crystal & method & result & experiment \\
\hline
zinc-blende silver monoiodide & HSE06 & unit-cell edge length a 6.625 Å & a = 6.473 Å (sphalerite, 298 K) \\
chiolite Na5Al3F14 & HSE06 & formation energy per atom -3.4 eV atom⁻¹ & formation enthalpy -7581.4 kJ/mol (chiolite, single crystal, 298.15 K, solid-electrolyte emf) \\